We ran r²SCAN on monoclinic CaGeSe₂ (Pm, No. 6) and found that its electronic part of the relative permittivity at the r²SCAN level is 10.77. We ran r²SCAN on tetragonal AlCuTe₂ (I-42d, No. 122) and found that its electronic part of the relative permittivity at the r²SCAN level is 8.58. When tetragonal ordered Mg₀.₅Hg₀.₅S (P-4m2, No. 115) is calculated with r²SCAN, the electronic part of the relative permittivity at the r²SCAN level is 5.64. When orthorhombic Ba₂GeS₄ (Pnma, No. 62) is calculated with r²SCAN, the electronic part of the relative permittivity at the r²SCAN level is 4.82. We ran r²SCAN on tetragonal HfBaN₂ (P4/nmm, No. 129) and found that its electronic part of the relative permittivity at the r²SCAN level is 6.49. When LiAlO2 (P41212) is calculated with r²SCAN, the electronic part of the relative permittivity at the r²SCAN level is 2.61. When tetragonal Al₂Ba₄NaB₈O₁₈Cl₃ (P4₂nm, No. 102) is calculated with r²SCAN, the electronic part of the relative permittivity at the r²SCAN level is 2.76. We ran r²SCAN on NaTaWO6 (Imma) and found that its electronic part of the relative permittivity at the r²SCAN level is 4.49. When CdGa4Sb4Se (R3m) is calculated with r²SCAN, the electronic part of the relative permittivity at the r²SCAN level is 13.18. When orthorhombic Nb₂MgO₆ (Pbcn, No. 60) is calculated with r²SCAN, the electronic part of the relative permittivity at the r²SCAN level is 4.51. When rhombohedral AlCdSbTe (R3m, No. 160) is calculated with r²SCAN, the electronic part of the relative permittivity at the r²SCAN level is 9.03. We ran r²SCAN on orthorhombic CuLaSrS₃ (Pnma, No. 62) and found that its electronic part of the relative permittivity at the r²SCAN level is 6.61. When orthorhombic BaGeO₃ (P2₁2₁2₁, No. 19) is calculated with r²SCAN, the electronic part of the relative permittivity at the r²SCAN level is 3.07. When monoclinic Ga₂Cu₂TeSe₃ (C2, No. 5) is calculated with r²SCAN, the electronic part of the relative permittivity at the r²SCAN level is 10.25. When tetragonal SnCd₄Mg₁₁Te₁₆ (I-42m, No. 121) is calculated with r²SCAN, the electronic part of the relative permittivity at the r²SCAN level is 5.86. When mullite-type Ga₄Bi₂O₉ is calculated with r²SCAN, the electronic part of the relative permittivity at the r²SCAN level is 4.30. We ran r²SCAN on tetragonal Zn₄CsP₃ (P4/mmm, No. 123) and found that its electronic part of the relative permittivity at the r²SCAN level is 8.58. When monoclinic SnZn₁₅O₁₆ (Cm, No. 8) is calculated with r²SCAN, the electronic part of the relative permittivity at the r²SCAN level is 5.17. We ran r²SCAN on huntite-type YGa₃B₄O₁₂ (R32, No. 155) and found that its electronic part of the relative permittivity at the r²SCAN level is 3.33. When orthorhombic VCa₂O₄Cl (Pbcm, No. 57) is calculated with r²SCAN, the electronic part of the relative permittivity at the r²SCAN level is 3.34. When Ga10Ge2O19 (P1) is calculated with r²SCAN, the electronic part of the relative permittivity at the r²SCAN level is 3.28. We ran r²SCAN on monoclinic Pr₁₅SbI₁₆O₈₀ (C2, No. 5) and found that its electronic part of the relative permittivity at the r²SCAN level is 3.96. When scheelite SrWO4 (I41/a) is calculated with r²SCAN, the electronic part of the relative permittivity at the r²SCAN level is 3.34. When Ba2CdSe3 (Pnma) is calculated with r²SCAN, the electronic part of the relative permittivity at the r²SCAN level is 5.55. We ran r²SCAN on triclinic Ga₄Sr₃O₉ (P-1, No. 2) and found that its electronic part of the relative permittivity at the r²SCAN level is 3.12. We ran r²SCAN on NbO2 (P21/c) and found that its electronic part of the relative permittivity at the r²SCAN level is 10.69. When NbO2 (low-temperature phase (distorted rutile), I41/a) is measured, the electronic permittivity is 7.2 (in the basal plane, 298 K, IR reflectance oscillator fit). When triclinic Ti₁₁Ba₂O₂₄ (P1, No. 1) is calculated with r²SCAN, the electronic part of the relative permittivity at the r²SCAN level is 5.25. When monoclinic Sn₇MgBa₈O₁₆ (Cm, No. 8) is calculated with r²SCAN, the electronic part of the relative permittivity at the r²SCAN level is 5.18. When orthorhombic CdBaSe₂ (Pnma, No. 62) is calculated with r²SCAN, the electronic part of the relative permittivity at the r²SCAN level is 6.23. We ran r²SCAN on BiGeTe3 (P-31m) and found that its electronic part of the relative permittivity at the r²SCAN level is 14.15. We ran r²SCAN on AgCd2AlS4 (I-42m) and found that its electronic part of the relative permittivity at the r²SCAN level is 5.34. When monoclinic Zn₂CdSe₃ (Cc, No. 9) is calculated with r²SCAN, the electronic part of the relative permittivity at the r²SCAN level is 6.47.